## trigonal Cs2PtC2(11-20) grown on monoclinic Y2SiO5(11-1)
r²SCAN+rVV10 with HSE06 band edges results
hole barrier from Cs2PtC2 into Y2SiO5: 3.45 eV
electron barrier from Y2SiO5 into Cs2PtC2: -1.60 eV

## rhombohedral CaCN2(01-12) grown on hexagonal ZnO(11-20)
r²SCAN+rVV10 with HSE06 band edges results
hole barrier from CaCN2 into ZnO: 0.823 eV
electron barrier from ZnO into CaCN2: 3.16 eV

## MoMnTeO6 in bilayer form
r²SCAN+rVV10 results
remark: this method failed a lab check: normal stiffness
normal stiffness: 115 GPa/nm

## Si0.78125Ge0.125Sn0.09375/Si0.71875Ge0.1875Sn0.09375 heterojunction on Si0.875Sn0.125(001)
HSE06 with spin–orbit coupling results
electron barrier from Si0.78125Ge0.125Sn0.09375 into Si0.71875Ge0.1875Sn0.09375: 0.0449 eV
hole barrier from Si0.78125Ge0.125Sn0.09375 into Si0.71875Ge0.1875Sn0.09375: -0.0482 eV
computed bandgap of Si0.78125Ge0.125Sn0.09375: 0.821 eV
computed bandgap of Si0.71875Ge0.1875Sn0.09375: 0.817 eV

## monoclinic Bi2O3(10-1) grown on orthorhombic Cs2S3(010)
r²SCAN+rVV10 with HSE06 band edges results
hole barrier from Bi2O3 into Cs2S3: -0.992 eV
electron barrier from Cs2S3 into Bi2O3: -0.349 eV

## ZnO(10−10) with an Au(001) overlayer
r²SCAN+rVV10 results
equilibrium interfacial distance d_0: 2.11 Å

## Ga3Al on top of amorphous Al2O3
DFT (r2SCAN) results
remark: a learned potential made the glass; this method failed a lab check: effective work function on HfO₂
effective work function of the metal on the dielectric: 3.86 eV

## interface between WGe2 and SiGe(110)
DFT (r2SCAN) results
specific interfacial energy: 1.06 J/m2

## amorphous Si3N4/4H-SiC
r²SCAN with hybrid band edges results
remark: a learned potential made the glass
valence band offset (barrier for holes from 4H-SiC into Si3N4): 0.378 eV
experimental value: the interface of SiC with Si3N4: valence band offset = 0.6 eV (SiC's edge is the higher, film, 6H-SiC (0001) with graphene interlayer, XPS)

## P63/mmc Ti2InN(0001) on P-3m1 La2O3(0001)
r²SCAN+rVV10 results
remark: this method failed a lab check: work of separation
W_sep: 2.24 J/m2

## cubic ZrO2(110) grown on orthorhombic AlGaN2(100) [wurtzite (11-20)]
r²SCAN+rVV10 with HSE06 band edges results
hole barrier from ZrO2 into AlGaN2: -1.60 eV
electron barrier from AlGaN2 into ZrO2: -0.995 eV

## trigonal ThCu2P2(0001) grown on cubic Ge(111)
r²SCAN+rVV10 with HSE06 band edges results
hole barrier from ThCu2P2 into Ge: -0.337 eV
electron barrier from Ge into ThCu2P2: -0.659 eV

## Pna21 MgSiN2(120) on Pnna BiTaO4(100), fit 2
r²SCAN+rVV10 results
W_sep: 2.56 J/m2
closest atomic contact across the interface: 1.67 Å

## BiOCl on SnSe
r²SCAN+rVV10 with HSE06 band edges results
remark: unreliable, as it has next to no gap
electron barrier from SnSe into BiOCl: -1.48 eV

## tetragonal Mo5Si3(110)/tetragonal CuInSe2(110) stack
r²SCAN+rVV10 results
closest atomic contact across the interface: 2.29 Å
dipole-induced potential shift at the interface: 0.186 eV

## monolayer GeS on Al(100)
r²SCAN+rVV10 results
ideal work of separation (unrelaxed): 0.569 J/m2
monolayer–substrate separation: 2.73 Å
work function Φ of the contact: 4.43 eV
VL shift on addition of the two-dimensional layer: -0.198 eV